DFT results

At the DFT (PBEsol) level, the (0001) face of ilmenite-type magnesium metastannate (18.8 Å thick) shows a surface energy of 0.98 J/m2.

At the rVV10 level, the (001) surface of WGe2 [I4/mmm] (12.4 Å film) (remark: doubtful: it includes the strain energy of another functional's geometry) shows a surface energy of 1.49 J/m2.

According to DFT (PBE), the (11-20) surface of ZnSiP2 [R3m] (3.8 Å film) (remark: doubtful: it includes the strain energy of another functional's geometry) has a surface energy of 0.43 J/m2.

According to DFT (PBEsol), the (101̄0) face of trigonal RbCsCl₂ [P3̄m1] (12.0 Å thick) has a surface energy of 0.16 J/m2.

According to RPBE, the (110) surface of BaMnAu2 [P4/mmm] (4.9 Å film) (remark: doubtful: it includes the strain energy of another functional's geometry) has a surface energy of 0.23 J/m2.

According to DFT (PBE), the (100) face of rutile ruthenium oxide (11.2 Å thick) (remark: doubtful: it includes the strain energy of another functional's geometry) has a surface energy of 1.37 J/m2.

According to EAM (force field), the (111) face of face-centered cubic palladium (9.1 Å thick) has a surface energy of 1.22 J/m2. Experiment gives Pd (fcc, Fm-3m) a mean surface energy of 2.1 J/m².

At the DFT (PBE) level, the (11-20) surface of delafossite LaCuO2 [R-3m] (5.7 Å film) (remark: doubtful: it includes the strain energy of another functional's geometry) shows a surface energy of 0.76 J/m2.